{"formula": "SrGa4O7", "sg": "C2/c, No. 15", "case": "(201) surface plane", "xc": "DFT (r2SCAN)", "surface energy [J/m2]": 1.2}
{"formula": "CaCd2P2", "sg": "P-3m1, No. 164", "xc": "a fit to the RPA's screening (on r2SCAN's bands)", "inverse range of the screening [Å⁻¹]": 1.25}